Computed values

We ran DFT (LDA) on GaAl4Sb5 in Imm2 and found that its density is 4.565 g/cm³, its mean distance to the nearest neighbour is 2.643 Å, its lattice constant a is 4.330 Å, its lattice constant b is 21.63 Å, its lattice constant c is 6.109 Å and its mean distance from the Sb site to its 4 nearest neighbours is 2.649 Å.
We ran DFT-PBEsol on TaSbO5 in No. 107 and found that its density is 4.917 g/cm³, its mean distance to the nearest neighbour is 1.898 Å, its lattice constant a is 5.287 Å, its lattice constant c is 9.249 Å and its mean distance from the Sb site to its 5 nearest neighbours is 1.918 Å.
We ran DFT-PBE on MnCdTe2 in No. 164 and found that its density is 6.595 g/cm³, its mean distance to the nearest neighbour is 2.948 Å, its lattice constant a is 4.223 Å, its lattice constant c is 6.890 Å and its mean distance from the Cd site to its 8 nearest neighbours is 3.160 Å.
We ran DFT-PBE on HfMoCN in No. 160 and found that its density is 11.15 g/cm³, its mean distance to the nearest neighbour is 2.200 Å, its lattice constant a is 3.163 Å, its lattice constant c is 15.49 Å and its mean distance from the Hf site to its 6 nearest neighbours is 2.244 Å.